ordered GeS0.4Te0.6 in Cm, no. 8 by PBEsol => a 7.165 Å, b-axis length 4.016 Å, c 16.33 Å
hexagonal GeSb4Te7 in P-3m1 by rev-vdW-DF2 => a 4.305 Å, c 23.64 Å [experiment: a = 4.25, c = 23.852 Å (trigonal)]
L12 Cu3Au by r2SCAN => a 3.737 Å, density 12.33 g/cm^3, average nearest-neighbor distance ⟨dNN⟩ 2.642 Å, shortest nearest-neighbor distance 2.642 Å [experiment: a = 3.76 Å (Cu3Au type (L1_2))]
InAlAsSb in Pmm2, no. 25, Cd incorporated on the Al sublattice, 25% Cd substitution by PBE => a 4.396 Å, b-axis length 4.414 Å, c 6.248 Å, average distance from the dopant site to its 4 nearest neighbors 2.717 Å, change in average atomic volume 2.193 %
ordered In0.5Ga0.5N in P3m1, no. 156 by r2SCAN => a 3.365 Å, c 5.510 Å
SC16 gallium arsenide by LDA => a 6.889 Å, density 5.876 g/cm^3, average nearest-neighbor distance ⟨dNN⟩ 2.417 Å, shortest nearest-neighbor distance 2.417 Å [experiment: GaAs (cubic, F-43m): density = 5307 kg/m³ (single crystal)]
LaY3Se4 in Pm-3m, no. 221, Sr incorporated on the La sublattice, 12.5% Sr substitution by r2SCAN => a 5.859 Å, average distance from the dopant site to its 6 nearest neighbors 2.915 Å, change in average atomic volume 0.150 %
SnGeSi6 in P-42m by PBE => a 5.645 Å, c 5.653 Å
HfTiN in Pmn21 by PBE => a 3.150 Å, b-axis length 5.199 Å, c 5.121 Å, density 9.517 g/cm^3, average nearest-neighbor distance ⟨dNN⟩ 2.145 Å, shortest nearest-neighbor distance 2.106 Å
LaYAl2O6 in R32, Sr substituting for Y, 1 in 4 by PBE => a 5.376 Å, c 13.03 Å, average distance from the dopant site to its 3 nearest neighbors 2.483 Å, change in average atomic volume 0.747 %
scheelite-type BaWO4 in I41/a by PBE => a 5.714 Å, c 12.94 Å, density 6.059 g/cm^3, average nearest-neighbor distance ⟨dNN⟩ 1.969 Å, shortest nearest-neighbor distance 1.805 Å [experiment: a = 5.64, c = 12.7 Å (tetragonal), density = 6.35 g/cm³ (tetragonal)]
In2GaAl3N6 in P3m1, no. 156, Si incorporated on the Al sublattice (site 2 of 3), 1/9 substitution by PBE => a 3.264 Å, c 16.31 Å, average distance from the dopant site to its 4 nearest neighbors 1.827 Å, change in average atomic volume -0.135 %